| crystal | symmetry | case | method | remark | result |
|---|---|---|---|---|---|
| WSi2 (tungsten disilicide) | I4/mmm | C11b structure, in tension along [001], other stresses relaxed | r2SCAN | past the first instability in r2SCAN | min. W-Si distance at max. stress (neighbors defined at zero strain) 2.63 Å; maximum W–Si bond length at peak stress (bonds as defined in the unstrained crystal) 3.17 Å; smallest silicon–silicon separation at maximum stress between atoms that were neighbours at zero strain 2.82 Å; maximum Si-Si distance at maximum stress among pairs that are neighbors at zero strain 2.83 Å |
| substitutional W on Si sites at the (011) twin boundary in C54 TiSi2 | - | 0.88 solute atoms per nm², with a the shortest axis and c the longest | r2SCAN | - | min. W-Si interatomic distance, d_min 2.45 Å; min. W-Ti interatomic distance, d_min 2.57 Å; net Bader charge of the W solute atom -0.27 e; grain boundary expansion relative to the clean boundary, measured along the boundary normal 0.04 Å |